DFT results

1. single gas-phase pair of neutral Ca and Ru atoms, lowest-energy electronic state found: scalar-relativistic r2SCAN highest occupied molecular orbital (HOMO) energy at r = 2 Å -3.68 eV
2. (110)-oriented ZnF2 surface, reaction Zn* + 2 F* + 2 SiBr4(g) → Zn vacancy + ZnBr2(g) + 2 SiFBr3(g) at a top Zn atom (originally bonded to 5 F), 1.65 nm² supercell: r2SCAN+rVV10 (remark: this method missed its lab check on which materials etch) overall reaction energy per atom removed 1.28 eV